Computed values

orthorhombic Sr<sub>3</sub>Nd<sub>8</sub>Ni<sub>8</sub>Sb<sub>8</sub>Te<sub>3</sub> [Imm2] by r²SCAN+rVV10 => cell volume per atom 25.2 Å³ per atom
tetragonal CsTa8Si2Te8 [P4/m, No. 83] by DFT (r2SCAN) => formation energy from the elements -0.68 eV per atom
Cs4SnGeSi2 [C2/c] by r²SCAN+rVV10 => formation energy from the elements -0.26 eV per atom
cubic Li<sub>4</sub>(BH<sub>4</sub>)(NH<sub>2</sub>)<sub>3</sub> [I2<sub>1</sub>3], (100) slab by DFT (r2SCAN) => IP 4.97 eV
cubic Ni<sub>6</sub>RuZn [Fm-3m] by DFT (r2SCAN) => maximum local magnetic moment 1.44 μ_B, magnetisation μ<sub>0M</sub> 0.68 T, absolute value of the spin polarization at E<sub>F</sub> 49 %, E(lowest non-FM order) − E(FM) 37 meV per magnetic atom
α-strontium metatantalate by r²SCAN, of the electrons alone, at long wavelengths => birefringence 0.189, refractive index 2.114
monoclinic Sr<sub>16</sub>Sn<sub>7</sub>PoO<sub>32</sub> [P2/m] by r²SCANh => theoretical SOC-corrected band gap 3.18 eV, density 5.82 g/cm³, energy relative to competing phases 14 meV/atom
rhombohedral VS<sub>2</sub> (vanadium(IV) sulfide) [R-3m] by r²SCAN+rVV10 => formation energy from the elements -0.80 eV per atom
rhombohedral Na<sub>9</sub>Ir<sub>8</sub>O<sub>24</sub> [R-3] by DFT (r2SCAN) (remark: the magnetic order is undecided) => magnetization M 0.00 μB/atom
trigonal AlSiO<sub>3</sub> [P-31m] by hybrid DFT (HSE06) => theoretical energy band gap 6.82 eV
rhombohedral Dy<sub>15</sub>AsO<sub>24</sub> [R3] by DFT (r2SCAN) => hole self-trapping energy 0.96 eV, hole polaron level above the VBM 2.03 eV
triclinic Y<sub>7</sub>AlTcSi<sub>7</sub>O<sub>28</sub> [P1] by DFT (r2SCAN) => bulk modulus B<sub>0</sub> 109 GPa
orthorhombic IrPd<sub>2</sub>B [Pnma] by DFT (r2SCAN) => density 13.69 g/cm³, energy relative to competing phases 192 meV/atom, atomisation energy per atom 5.44 eV per atom, density of states at the Fermi level 0.87 per eV per atom
La2Tm3Ru2 [C2/c] by DFT (PBEsol) => density 9.23 g/cm³, density of states at the Fermi level 0.95 per eV per atom
SmPd2Pb [P63/mmc], (21-30) surface by DFT (r2SCAN) => vacuum work function 3.79 eV
NaBaHfSbO6 [P21/m] by hybrid DFT (HSE06) => magnetization M 0.00 μB/atom
tetragonal Mn<sub>5</sub>SiB<sub>2</sub> [I4/mcm] by DFT (r2SCAN) => density 6.64 g/cm³, energy relative to competing phases 28 meV/atom, atomisation energy per atom 4.50 eV per atom, density of states at the Fermi level 0.52 per eV per atom
monoclinic NaLi<sub>2</sub>TaO<sub>4</sub> [C2/c], neutral Ta vacancy, Ta-rich regime by DFT (r2SCAN) => formation energy E<sub>f</sub> 14.79 eV
hexagonal Ba<sub>2</sub>BiRuO<sub>6</sub> [P6<sub>3</sub>/mmc] by DFT (r2SCAN) => magnetization M 0.00 μB/atom
LuHf2Pt3Sn2Bi [Imm2] by hybrid DFT (HSE06) => bulk modulus K at the HSE06 level 133 GPa, G<sub>HSE06</sub> 67 GPa, HSE06 Young's modulus 172 GPa
trigonal NbNF<sub>2</sub> [P3<sub>1</sub>21] by DFT (PBEsol) => formation energy from the elements -2.21 eV per atom
orthorhombic Cs<sub>3</sub>ErAs<sub>2</sub> [Ibam], (010) slab by DFT (r2SCAN) (remark: 4f levels left out) => IP 1.61 eV
η-Hf<sub>3</sub>N<sub>2</sub>, (01-15) slab by DFT (r2SCAN) (remark: on (01−15), next to Hf) => ΔE‡_diss(H<sub>2</sub>O*, r²SCAN) 0.20 eV, r2SCAN transition-state energy for H<sub>2</sub>O dissociation -0.67 eV, adsorption energy ΔE<sub>ads</sub> of H<sub>2</sub>O dissociated into neighboring fragments, calculated with r2SCAN -3.99 eV
CsRb(SH)(SeH) [P4] by r²SCAN+rVV10 => magnetization M 0.00 μB/atom
GdVO4 [Ia-3d] by DFT (r2SCAN) => density 5.58 g/cm³, energy relative to competing phases 142 meV/atom, atomisation energy per atom 6.45 eV per atom [experimental value: GdVO4 (zircon, I41/amd): density = 5.48 g/cm³ (single crystal)]
orthorhombic CaSc<sub>7</sub>V<sub>7</sub>O<sub>28</sub>(SO<sub>4</sub>) [Fmm2], (100) slab by DFT (r2SCAN) => γ<sub>surf</sub> 0.58 J/m^2
monoclinic Mg<sub>2</sub>Si<sub>2</sub>As<sub>3</sub>P [C2] by DFT (r2SCAN) => density 3.29 g/cm³, energy relative to competing phases 2 meV/atom, atomisation energy per atom 3.54 eV per atom
Cs10Ag5MnTa4Te20 [C2/c] by r²SCAN+rVV10 => magnetization M 0.00 μB/atom
monoclinic CuSi<sub>17</sub>As<sub>3</sub> [Pm] by DFT (r2SCAN) => bulk modulus B<sub>0</sub> 71 GPa
rhombohedral Ca<sub>2</sub>MgSn<sub>2</sub>S<sub>5</sub> [R-3m] by DD-RSH-CAM with spin-orbit coupling => theoretical difference between the lowest direct and fundamental band gaps (E<sub>dir</sub> − E<sub>g</sub>) in DD-RSH-CAM 0.00 eV
G-phase Zr<sub>6</sub>Pd<sub>16</sub>Si<sub>7</sub>, (211) slab by DFT (r2SCAN) => γ<sub>surf</sub> 1.81 J/m^2
orthorhombic CuOsO<sub>4</sub> [Cmmm] by hybrid DFT (HSE06) => theoretical direct gap E<sub>g</sub>^dir 1.75 eV, density 8.33 g/cm³, energy relative to competing phases 11 meV/atom